formula; space group; case; method; remark; result
Co2HfSi2; I4/mmm; -2% biaxial strain in the (110) plane; DFT-HSE06; without LO-TO splitting; highest optical phonon frequency at Γ 572 cm⁻¹
Au9 Ni2 Pt1; C2/m, #12; -; EAM (force field); -; "Hill-averaged shear modulus GH 33.70 GPa; Young's modulus (Voigt–Reuss–Hill average) 94.72 GPa; maximum phonon frequency at Γ (simulation cell) 193.7 cm⁻¹; excess enthalpy over a mechanical mixture of R-3m PtAu3 and R-3m NiAu3 -0.071 meV per atom; Poisson's ratio (Voigt–Reuss–Hill average) 0.406; longitudinal sound velocity vl (polycrystalline) 3.415 km s⁻¹"
ordered Cs0.25K0.75Cl; Cmmm, #65; (010) in-plane biaxial strain of +4.5%, no out-of-plane cell relaxation; r²SCAN+D4; -; theoretical minimum direct band gap 5.355 eV
As2 Br1 Ca4 I1; R-3m, #166; -; SevenNet-0 (machine-learned potential); -; lowest zone-center optical phonon frequency (negative if imaginary) 30.88 cm⁻¹